C9H5BrO2 [P2_1] by r²SCAN+rVV10 => C11 17.5 GPa, C12 10.8 GPa, C13 5.2 GPa, C22 22.8 GPa, C23 8.2 GPa, C33 47.0 GPa
attakolite (CaMnAl4SiO3(PO4)3(OH)5) by r²SCAN+U => C44 69.5 GPa, C55 76.9 GPa, C66 68.3 GPa, C15 19.9 GPa, C25 14.6 GPa, C35 2.2 GPa
CrVF5 [C2/c] by r²SCAN+U => C11 226 GPa, C12 12.5 GPa, C13 61.6 GPa, C22 162 GPa, C23 57.6 GPa, C33 118 GPa
Ca3YSn12 [P4/mmm] by r2SCAN => C11 79.8 GPa, C12 38.8 GPa, C13 38.6 GPa, C33 81.2 GPa, C44 31.1 GPa, C66 29.1 GPa
La3Rh [Cmcm] by r2SCAN => C44 12.6 GPa, C55 14.8 GPa, C66 11.9 GPa
Ce2Ta2O7Cl2 [C2/m] by r²SCAN+U => C46 1.4 GPa
AuRhO2 [P6_3/mmc] by r2SCAN => C11 251 GPa, C12 119 GPa, C13 156 GPa, C33 392 GPa, C44 30.2 GPa
CaY5Mg6 [Immm] by r2SCAN => C44 42.6 GPa, C55 11.2 GPa, C66 42.5 GPa
C36H30N4 [P-1] by r²SCAN+rVV10 => C11 16.3 GPa, C12 5.0 GPa, C13 3.8 GPa, C22 25.6 GPa, C23 7.0 GPa, C33 26.2 GPa
YNb2N4 [Cmcm] by r2SCAN => C11 508 GPa, C12 149 GPa, C13 134 GPa, C22 456 GPa, C23 183 GPa, C33 402 GPa
NdCl3·6H2O [P2/c] by r²SCAN+rVV10 => C46 0.7 GPa
Pb3P4O13 [P-1] by r2SCAN => C11 101 GPa, C12 37.8 GPa, C13 41.9 GPa, C22 87.3 GPa, C23 43.1 GPa, C33 103 GPa